Simulation summary

intermetallic SrAg2InGa [Imm2] / rMS-RPBEl / calculated band gap 0.00 eV
tantalum niobium tungsten carbide Ta2NbWC3 [R3m], (11-20)-oriented surface, film 6.2 angstroms in thickness / HSE06 / calculated band gap 0.00 eV